First-principles data

Compound & Symmetry & System & Functional & Result & experiment \\
\hline
GeNbO4 & Cmmm, #65 & biaxially strained by -2% in the (001) plane & DFT-PBEsol & average volume per atom 10.3 A^3/atom & - \\
Ag2Al2S3Te & C2, #5 & - & hybrid DFT (HSE06) & lattice parameter along the a axis 12.07 Å; unit cell dimension b 5.819 Å; lattice parameter c 6.029 Å; density 4.363 g cm⁻³; average nearest-neighbor distance ⟨dNN⟩ 2.382 Å; β angle of the conventional unit cell 117.5 deg & - \\
Na4CdAs2 & R-3m & - & hybrid DFT (HSE06) & single-crystal elastic constant C13 9.22 GPa; single-crystal elastic constant C33 56.57 GPa; single-crystal elastic constant C44 6.34 GPa; Poisson's ratio (Hill) 0.277; polycrystalline longitudinal sound velocity 3.598 km/s; polycrystalline transverse sound velocity 1.998 km/s & - \\
AgLuO2 & P63/mmc, #194 & - & PET-OMat-S (machine-learned potential) & average volume per atom 15.7 A^3/atom & - \\
AlCd2O4 & I4/mmm, #139 & - & vdW-DF & DOS near EF (about ±0.2 eV) 0.941 states/eV per atom & - \\
Co6Ga5Ge & Cmmm, #65 & (001)-layered antiferromagnetic order & DFT-PBEsol & computed band gap 0.00 eV & - \\
Fe3Ni2 & P4/mmm, #123 & uniaxial strain ∥ [100]: -0.8% & hybrid DFT (HSE06) & total magnetic moment per atom 2.08 μ_B/atom & unstrained Fe0.6Ni0.4 (alloy, Fm-3m): saturation moment per atom = 1.82 μB \\
Ti5CrMn6 & Immm & +3% uniaxial strain along [010] & DFT-PBEsol & average volume per atom 12.5 A^3/atom & - \\
CaCdCu4O6 & Pmm2 & +1% biaxial strain in the (001) plane, other dimensions held & DFT (r2SCAN) & computed band gap 0.00 eV & - \\
BiPtS & P213, #198 & - & PET-MAD-S 1.6 (machine-learned potential) & bulk modulus K 95 GPa & - \\
AlN6Sc4Y & P2/m, #10 & - & hybrid DFT (HSE06) & computed band gap 1.18 eV & - \\
GeN8Sn5 & F-43m, #216 & - & DFT-PBEsol & Poisson's ratio (Hill) 0.254; Vickers hardness (empirical model) 16.22 GPa; polycrystalline longitudinal sound velocity 6.683 km/s; polycrystalline transverse sound velocity 3.838 km/s; elastic Debye temperature θD 544.6 K & - \\